Simulation summary

formula; system; functional; remark; result
the intermediate in the aqueous cleavage of the Ge-Si bond of GeH2(SiH3)-SiH3 (a cluster model of SiGe) by NH2O⁻; "3 further explicit waters, etchant at 1 mol/L, direct path with no adduct; at this point: with the bond broken and a new group on the center"; B3LYP-D4/C-PCM; -; "distance between the central Ge and the leaving Si 3.807 angstrom; new Ge–O bond length 1.866 angstrom; angle subtended at the central atom by the added group and the leaving group 164 °"
third transition state in the aqueous cleavage of the Ge-Si bond of Ge(OSiH3)2(SiH3)-SiH3 (a cluster model of SiGe under its native oxide) by OH⁻; "3 further explicit waters, etchant at 1 mol/L, associative path; at this point: H transfer"; B3LYP-D4/C-PCM; -; "distance between the central Ge and the leaving Si 4.077 angstrom; imaginary-mode frequency νi (magnitude) 1092 cm^-1"
intermediate state in Ge-Si bond cleavage by H3PO4(aq) in SiGe modeled as the cluster Ge(SiH3)(OH)2-SiH3; "3 further explicit waters, etchant at 1 mol/L, direct path with no adduct; at this point: with the bond broken and a new group on the center"; B3LYP-D4/C-PCM; -; distance between the central Ge and the leaving Si 3.744 angstrom
second transition state in the aqueous cleavage of the Ge-Si bond of Ge(SiH3)(OH)2-SiH3 (a cluster model of SiGe) by OH⁻ with N(CH3)4⁺; "3 further explicit waters, etchant at 1 mol/L, its parts already together, associative path; at this point: Ge-Si breaks"; B3LYP-D4/C-PCM; -; "distance between the central Ge and the leaving Si 3.368 angstrom; imaginary-mode frequency νi (magnitude) 39 cm^-1"
third transition state in the aqueous oxidation of the Ge-Si bond of Ge(OSiH3)(SiH3)2-SiH3 (a cluster model of SiGe under its native oxide) by H2O2; "3 further explicit waters, etchant at 1 mol/L, multistep oxidation; at this point: Ge-O forms, O-O breaks and 2 H transfers"; B3LYP-D4/C-PCM; -; "distance between the central Ge and the leaving Si 3.082 angstrom; imaginary-mode frequency νi (magnitude) 45 cm^-1; Ge-O distance (forming bond) 2.920 angstrom; bond angle between the attacking and departing groups 33 °"
first intermediate in the aqueous oxidation of the Ge-Si bond of GeH(SiH3)2-SiH3 (a cluster model of SiGe) by HO2⁻; "3 further explicit waters, etchant at 1 mol/L, multistep oxidation; at this point: with the bond whole"; B3LYP-D4/C-PCM; -; distance between the central Ge and the leaving Si 2.627 angstrom
the second transition state in the aqueous oxidation of the Ge-Si bond of GeH(GeH3)2-SiH3 (a cluster model of SiGe) by HO2⁻; "3 further explicit waters, etchant at 1 mol/L, multistep oxidation; at this point: Ge-Si breaks"; B3LYP-D4/C-PCM; the vibrations don't confirm a saddle; "distance between the central Ge and the leaving Si 3.122 angstrom; imaginary-mode frequency νi (magnitude) 28 cm^-1"
first intermediate in the aqueous oxidation of the Ge-Si bond of GeHF2-SiH3 (a cluster model of SiGe) by HO2⁻; "3 further explicit waters, etchant at 1 mol/L, multistep oxidation; at this point: adduct"; B3LYP-D4/C-PCM; -; "distance between the central Ge and the leaving Si 2.391 angstrom; new Ge–O bond length 1.880 angstrom; angle subtended at the central atom by the added group and the leaving group 116 °"
transition state in the aqueous oxidation of the Ge-Si bond of GeH(GeH3)(SiH3)-SiH3 (a cluster model of SiGe) by peracetic acid; "3 further explicit waters, etchant at 1 mol/L, one-step oxidation; at this point: Ge-O forms, Si-O forms, Ge-Si breaks, O-O breaks and H transfer"; B3LYP-D4/C-PCM; -; "distance between the central Ge and the leaving Si 2.500 angstrom; imaginary-mode frequency νi (magnitude) 480 cm^-1; Ge-O distance (forming bond) 2.680 angstrom; bond angle between the attacking and departing groups 42 °"
the third transition state in the aqueous cleavage of the Ge-Si bond of GeH(GeH3)2-SiH3 (a cluster model of SiGe) by F⁻; "3 further explicit waters, etchant at 1 mol/L, direct path with no adduct; at this point: H transfer"; B3LYP-D4/C-PCM; -; "distance between the central Ge and the leaving Si 4.367 angstrom; imaginary-mode frequency νi (magnitude) 1017 cm^-1"
first intermediate in Ge–Si bond rupture by aqueous OH⁻ attack on a GeH(OH)2–SiH3 cluster representing SiGe; "3 further explicit waters, etchant at 1 mol/L, associative path; at this point: adduct"; B3LYP-D4/C-PCM; -; distance between the central Ge and the leaving Si 2.395 angstrom
second transition state of F⁻ attack on the SiGe model cluster GeH(SiH3)(OH)-SiH3 in aqueous solution (Ge–Si cleavage pathway); "3 further explicit waters, etchant at 1 mol/L, direct path with no adduct; at this point: H transfer"; B3LYP-D4/C-PCM; -; "distance between the central Ge and the leaving Si 4.139 angstrom; imaginary-mode frequency νi (magnitude) 1066 cm^-1"